Calculated properties

DD-PBE0 predicts that H at an interstitial site in amorphous In-Ga-Zn oxide (In:Ga:Zn = 2:2:1 at. ratio) (model 8 (168 atoms/cell)) (remark: a learned potential made the glass; the activation energy is too high, to judge by measurements) has an E_m (long-range, from the deepest site), q = +1 of 1.07 eV.